Computed values

At the r2SCAN+rVV10 + transition-state theory with a kT/h prefactor level, an O₂Si-back-bonded Si dangling bond near the SiO2/Si(001) interface of model 2 (0.9 Å into the amorphous SiO2 from interface 1, total charge 0, reaction: Si• + H2 → Si-H + H) (remark: one path at one site in one model; the same calculation in HSE06 missed its lab check) shows a log10 of the ZPE-corrected forward rate constant in s⁻¹ at 125 °C of 2.8 and a log10 of the ZPE-corrected forward rate constant in s⁻¹ at 400 °C of 7.2.

At the transition-state theory on r2SCAN+rVV10 level, tetraisopropoxohafnium adsorbed on a full inhibitor layer of acetylacetone (enol) (bound by Hacac → C5H7O2* + ½ H2; 2.7 per nm²) on bare Cu(111) (1.48 nm² cell) (remark: not checked against measurements; the inhibitors move aside, over an unknown barrier; with estimated vibrations) shows a molecular desorption activation energy from the local Arrhenius slope at 250 °C of 1.01 eV, a log10 of the pre-exponential factor for molecular desorption in s⁻¹ at 250 °C of 21.0, a log10(k_des/s⁻¹) for molecular desorption at 150 °C of 8.9, a log10(k_des/s⁻¹) for molecular desorption at 250 °C of 11.3 and a log10(k_des/s⁻¹) for molecular desorption at 350 °C of 12.8.

At the hybrid DFT (HSE06) level, Bi_Si in β-MoSi2 (remark: a further charge may be stable; this method missed its lab check) shows a highest stable charge state of 1 e and a lowest thermodynamically stable charge state of 0.00 e.

At the r2SCAN+rVV10 level, benzene adsorbed on amorphous SiO2 with 4.1 F per nm² (coverage 0.69 per nm², intact) (remark: one small patch, and a learned potential made the glass; the surface is metastable, as it has a lower form) shows a closest-contact distance between adsorbate H and surface O atoms not bonded to each other of 2.68 angstrom.

According to RPBE//rev-vdW-DF2, the reaction Rh(cod)(Cp)* → Rh(cyclo[CCHCHCHCH])(cod)* + H* on Rh(111) precovered with 5.1 O per nm² (1.57 nm² cell, cod: 1,5-cyclooctadiene) (remark: the barrier may be too high, as the path starts above the reactants' lowest state) has a transition-state energy relative to that on the clean surface, both referenced to the gas phase of 0.25 eV.

According to r2SCAN+rVV10//rev-vdW-DF2, the reaction CH3CH(CH3)O* → CH3C(CH3)O* + H* on Si-terminated C54-TiSi2(111) (remark: the same calculation in rev-vdW-DF2 missed its lab check) has a reaction barrier measured from the adsorbed reactant of 1.44 eV.

At the DFT (r2SCAN) level, a Ga atom (bonded to 4 O; 2.88 Å from the defect) at an O vacancy holding one H (charge +1; as H on metal; the missing O was bonded to 1 In and 2 Ga; nearest metals Ga at 1.9 Å, In at 2.5 Å, Ga at 2.9 Å, Ga at 2.9 Å and Ga at 3.3 Å) in amorphous InGaZnO_x (In/Ga/Zn molar ratio 1/4/1) (remark: such values missed their lab check; a learned potential made the glass) shows a ⁷¹Ga quadrupolar coupling constant C_Q of -11.4 MHz and an asymmetry parameter of the nuclear quadrupole interaction of 0.64.

According to binary-encounter-Bethe (BEB) theory on Hartree-Fock orbitals with an ωB97M-V threshold, gaseous Si(O)HMe (name: hydrido(methyl)oxosilicon) (remark: not checked against measurements) has a total ionisation cross section σ_ion for 100 eV electrons of 7.40 Å², a total ionisation cross section σ_ion for 200 eV electrons of 5.94 Å², a total ionisation cross section σ_ion for 500 eV electrons of 3.51 Å² and a total ionisation cross section σ_ion for 1000 eV electrons of 2.13 Å².

At the transition-state theory on r2SCAN+rVV10 (no better than guessing on published processes) level, the initial uptake of trimethylaluminium after the inhibitor aniline (100 Pa; a full layer wherever it stays) on pair of bare W(110) and, as its reference, amorphous SiO2 with 4.1 OH/nm² (precursor pressure of 10 Pa) (remark: this method missed its lab check on sticking probabilities; first steps on ideal surfaces, not a film's selectivity; one patch of a glass that a learned potential made; the limits are for a further step that takes 1 s or no time; the slab has a lower form; this approach missed its lab check on selectivity; uptake on W(110) is rough) shows a lower bound on the uptake rate on W(110) relative to that on SiO2 at 250 °C, as log10 of -1.8, a lower bound on the uptake rate on W(110) relative to that on SiO2 at 350 °C, as log10 of -4.6, an upper limit of log10(R_W(110)/R_SiO2) for uptake at 250 °C of 0.0 and an upper limit of log10(R_W(110)/R_SiO2) for uptake at 350 °C of 0.0.

According to DFT (r2SCAN), Ag-site Cr at the energy barrier top for 1/6[11-2] shear on (111) in cubic Ag (Fm-3m) (remark: not checked against measurements) has a ΔE_seg (site adjacent to the fault plane, nearest position, negative = segregation favored) of 0.015 eV, an E_seg at the most stable site near the fault, negative for binding of 0.000 eV and a change in fault energy per 1% of sites, estimated for a dilute random solid solution of 0.6 mJ/m².

At the DFT (r2SCAN) level, an O atom (bonded to 3 In and 1 Zn; 2.82 Å from the defect) at an O vacancy (charge +2; the missing O was bonded to 2 In and 1 Zn; nearest metals In at 2.1 Å, Zn at 2.2 Å, In at 2.3 Å, Zn at 2.9 Å and In at 2.9 Å) in In-Zn-O in the amorphous phase (In:Zn at. ratio 1:1) (remark: not checked against measurements; a learned potential made the glass; without the cell's charged background, about 0.2 eV higher per unit of positive charge; with the core hole its sign may differ) shows an initial-state ΔBE(O 1s) vs. the O mean in the defect-free film of 0.68 eV and an initial-state O 1s core-level shift (CLS) from the same atom's binding energy in the pristine structure of 0.21 eV.

At the scalar-relativistic MP2 level, the isolated neutral Mn–Sb diatomic system (lowest state found, impact parameter b = 0, vs. E_cm) (remark: not checked against measurements) shows a closest-approach distance at 1 eV of 2.132 angstrom, a closest-approach distance at 3 eV of 1.949 angstrom, a closest-approach distance at 10 eV of 1.682 angstrom, a closest-approach distance at 30 eV of 1.410 angstrom, a closest-approach distance at 100 eV of 1.117 angstrom and a closest-approach distance at 300 eV of 0.861 angstrom.

According to B3LYP-D4/C-PCM, the third intermediate in the aqueous cleavage of the Si-Ge bond of SiH(GeH3)2-GeH3 (a cluster model of SiGe) by HF2⁻ (3 further explicit waters, etchant at 1 mol/L, associative path; at this point: with the bond broken and a new group on the center) has a Si–Ge(leaving group) distance of 6.488 angstrom.

At the HISS level, an Si2N• center near the Si2N2O/Si(001) interface (0.9 Å into the amorphous Si2N2O from interface 1, total charge +1, reaction: among the atoms of N-H + H on an anion, a step that breaks Si-H, Si-Si, Si-H and N-H and forms Si-Si, Si-N and H-H) (remark: one path at one site in one model; a more direct path may be much lower; an end point may not be fully relaxed; more than one step, with one saddle converged; the path dips below its start; not checked against measurements) shows a forward activation energy of 1.15 eV.

At the ωB97M-V//PBE0-D3(BJ) level, the gas-phase reaction SiMe3(OMe) + HF → SiMe3F + MeOH (remark: not checked against measurements; the barrier from the reactants' complex may be much higher) shows a ΔH^‡ at 298 K for one step, referenced to isolated reactants of 65.9 kJ/mol, a ΔG^‡ at 298 K, 1 bar for one step, referenced to isolated reactants of 111 kJ/mol, a ΔG^‡ at 500 K, 1 bar for one step, referenced to isolated reactants of 142 kJ/mol and a ΔG^‡ at 700 K, 1 bar for one step, referenced to isolated reactants of 174 kJ/mol.

According to r2SCAN+rVV10, an unsupported (100) nanosheet comprising 3 cationic layers of m-ZrO2 (P21/c) (no adsorbates) (remark: the same calculation in HSE06 missed its lab check; the k-mesh can miss a band edge) has an IP (bulk VBM, higher-vacuum-level side) of 7.93 eV and a depth of the bulk valence band maximum below the lower of the two surface vacuum levels of 6.75 eV.

According to optB88-vdW//rev-vdW-DF2, the ligand dissociation step on Ir(211) (SiHOC(CF3)(CHC(CF3)(O))* → hfac* + SiH*) (hfac: hexafluoroacetylacetonate) (remark: the same calculation in rev-vdW-DF2 missed its lab check) has a reaction barrier measured from the adsorbed reactant of 0.65 eV.

At the rev-vdW-DF2 on r2SCAN+rVV10 geometries level, one H2O molecule in amorphous carbon-doped silicon oxide (SiCOH) with a methyl/Si molar ratio of unity (represented by Si22C22O33H66) (at the minimum-energy site of one simulation cell, centre 1.33 Å from the closest atom of the guest-free glass, closest contact H···O = 1.87 Å) (remark: not checked against measurements; the glass is a bond-switching model) shows a gas insertion energy E_ins (w.r.t. the free gas, negative for binding) of -0.51 eV.

At the r2SCAN+rVV10 level, a free-standing (110) film of 8 cation layers cut from cubic (fluorite, Fm-3m) CeO2 (with 2 × (O added as a peroxide) on each face per 42 Å² cell) (remark: not checked against measurements; the k-mesh can miss a band edge) shows an EA (bulk band edge, mean of both faces) of 4.61 eV.

At the rev-vdW-DF2 level, the band of the symmetric Ge-H stretch of GeH3 bonded to Si (one mode per cell) at the reacting site after the step GeH4(g) → GeH3* + H* (at the two atoms of one dimer (bare Si and bare Si)) on clean, 2×1-reconstructed (001) face of silicon (2.4 nm² supercell) (remark: the product may have lower forms) shows a harmonic wavenumber of 2032 1/cm.

According to r2SCAN+rVV10, atomic H adsorbed on bare WC(0001), ending in W (1.14 adsorbates per nm²) has an adsorbate net charge from Bader analysis of -0.58 e, a change in surface work function due to the adsorbate of -0.13 eV and an adsorbate spin magnetic moment from Hirshfeld partitioning (absolute value) of 0.00 Bohr magnetons.

At the HSE06 on r2SCAN+rVV10 geometries level, a free-standing Hf0.5Zr0.5O2 slab (parent phase: tetragonal P42/nmc, orientation: (110), cation layers: 6) (indexed with a = 3.6 Å, b = 3.6 Å, c = 5.2 Å, alternating Hf/Zr layers, coverage of 1 H2O per 26 Å² surface cell on each side) (remark: the same calculation in r2SCAN+rVV10 missed its lab check; it may have no barrier to the lower form; only metastable) shows a surface energy (mean of both faces, relative to the crystal and free H2O at 0 K) of 0.75 J/m² and an E_ads per H2O on the clean slab (negative if exothermic) of -1.741 eV.

At the rev-vdW-DF2//r2SCAN+rVV10 level, initially bare β-Si3N4(10-10), after replacing 4.5 N per nm² by 3 Cl each (1.32 nm² cell) (remark: a rebuilt layer, which a real surface needn't reach) shows a shift of the vacuum level from the unmodified surface, relative to the potential deep in the slab of 0.07 eV.

According to RPBE//rev-vdW-DF2, the reaction Ru(CH3)Cp(CO)2* + H* → Ru(CH3)(CO)2* + CpH* on Ru(0001) (remark: this method puts whole depositions too far uphill) has a reaction energy with each species adsorbed separately of -0.21 eV.